compound  symmetry  case  theory  remark  result
GaAs (gallium arsenide)  -  zinc atom occupying a gallium lattice site adjacent to an arsenic antisite on the gallium site, global-minimum configuration found for each charge state  DD-r2SCAN  -  defect relaxation volume in charge state +1 at EF = E_VBM 3.7 Å^3; relaxation volume (charge state +1, electron reservoir at the CBM) 22.0 Å^3; minimum dE_f/dε over defect orientations for biaxial tensile strain in the (001) plane, q = +1, EF at the VBM -21 meV/%; maximum dE_f/dε over defect orientations for biaxial tensile strain in the (001) plane, q = +1, EF at the VBM -19 meV/%; rate of change of the formation energy with uniaxial-stress tensile strain along [110], q = +1, Fermi energy at the valence band edge, lowest value over orientations -10 meV/%; max. dE_f/dε over orientations (uniaxial stress ∥ [110], tensile ε > 0, q = +1, EF = E_VBM) -9 meV/%
ZnSe (zinc selenide)  -  nitrogen atom occupying a selenium lattice site adjacent to a lithium atom occupying a zinc lattice site, global-minimum configuration found for each charge state  HSE06  the pair may not be bound; not checked against measurements  defect relaxation volume in charge state -2 at EF = E_VBM -26.3 Å^3; relaxation volume (charge state -2, electron reservoir at the CBM) -49.4 Å^3; formation energy shift per percent of tensile biaxial (001) strain, q = -2, at EF = EV 87 meV/%; rate of change of the formation energy with uniaxial-stress tensile strain along [110], q = -2, Fermi energy at the valence band edge, lowest value over orientations 38 meV/%; max. dE_f/dε over orientations (uniaxial stress ∥ [110], tensile ε > 0, q = -2, EF = E_VBM) 49 meV/%
monoclinic ZrO2  P21/c  Ge on Zr's site next to N on O's site, in its lowest form at each charge  DD-r2SCAN  not checked against measurements  defect relaxation volume in charge state +1 at EF = E_VBM -0.7 Å^3; relaxation volume (charge state +1, electron reservoir at the CBM) -0.4 Å^3; formation energy shift per percent of tensile biaxial (001) strain, q = +1, at EF = EV 98 meV/%; rate of change of formation energy with axial tensile strain, stress applied along [100] only, charge +1, electron chemical potential at the valence band maximum 27 meV/%
cubic BAs  F-43m  arsenic antisite on the boron site adjacent to an arsenic antisite on the boron site, global-minimum configuration found for each charge state  r2SCAN  not checked against measurements  defect relaxation volume in charge state +1 at EF = E_VBM 34.6 Å^3; relaxation volume (charge state +1, electron reservoir at the CBM) 33.5 Å^3; minimum dE_f/dε over defect orientations for biaxial tensile strain in the (001) plane, q = +1, EF at the VBM -523 meV/%; maximum dE_f/dε over defect orientations for biaxial tensile strain in the (001) plane, q = +1, EF at the VBM -358 meV/%; rate of change of the formation energy with uniaxial-stress tensile strain along [110], q = +1, Fermi energy at the valence band edge, lowest value over orientations -257 meV/%; max. dE_f/dε over orientations (uniaxial stress ∥ [110], tensile ε > 0, q = +1, EF = E_VBM) -118 meV/%
zircon (ZrSiO4)  -  hydrogen in an interstitial position adjacent to an aluminum atom occupying a silicon lattice site, global-minimum configuration found for each charge state  DD-r2SCAN  not checked against measurements  relaxation volume in charge state 0 5.5 Å^3; dE_f/dε for biaxial strain in the (001) plane, tension positive, q = 0 -63 meV/%; dE_f/dε for uniaxial stress ∥ [100] (ε > 0 in tension, q = 0, min. over orientations) -62 meV/%; strain sensitivity of the defect formation energy under [100] uniaxial tensile stress, signed maximum over orientations (q = 0) 2 meV/%
β-Ga2O3  C2/m  lithium atom occupying a gallium lattice site adjacent to a beryllium atom occupying a gallium lattice site, global-minimum configuration found for each charge state  r2SCAN  not checked against measurements  defect relaxation volume in charge state -2 at EF = E_VBM -2.9 Å^3; relaxation volume (charge state -2, electron reservoir at the CBM) -17.4 Å^3
cubic BN  F-43m  boron monovacancy adjacent to a sulfur atom occupying a nitrogen lattice site, global-minimum configuration found for each charge state  HSE06  not checked against measurements  defect relaxation volume in charge state -1 at EF = E_VBM 6.2 Å^3; relaxation volume (charge state -1, electron reservoir at the CBM) 5.7 Å^3; formation energy shift per percent of tensile biaxial (001) strain, q = -1, at EF = EV -244 meV/%; rate of change of the formation energy with uniaxial-stress tensile strain along [110], q = -1, Fermi energy at the valence band edge, lowest value over orientations -224 meV/%; max. dE_f/dε over orientations (uniaxial stress ∥ [110], tensile ε > 0, q = -1, EF = E_VBM) -23 meV/%
Si  -  substitutional nitrogen adjacent to substitutional bismuth, global-minimum configuration found for each charge state  DD-r2SCAN  -  relaxation volume in charge state 0 -8.4 Å^3; dE_f/dε for biaxial strain in the (001) plane, tension positive, q = 0 66 meV/%; dE_f/dε for uniaxial stress ∥ [110] (ε > 0 in tension, q = 0, min. over orientations) -45 meV/%; strain sensitivity of the defect formation energy under [110] uniaxial tensile stress, signed maximum over orientations (q = 0) 106 meV/%